crystal, space group, theory, elastic Debye temperature [K]
BaPdAgGa, "R3m, no. 160", DFT-r2SCAN, 187.7